SCAN run on tetragonal BaTiO₃, +5.4% shear strain between [100] and [001] finished: onset of strong absorption (10 per μm) = 3.372 eV, reflectance at 589 nm = 18.19 %, refractive index at 589 nm = 2.487, extinction coefficient at 589 nm = 0.000, refractive index at 193 nm = 1.914, extinction coefficient at 193 nm = 0.806; vs measured: unstrained BaTiO3 (P4mm): refractive index = 2.4 (average index)
DFT-r2SCAN run on C14 TiCr₂ (P6₃/mmc), -3% biaxial strain in the (0001) plane, other dimensions held finished: calculated band gap = 0.00 eV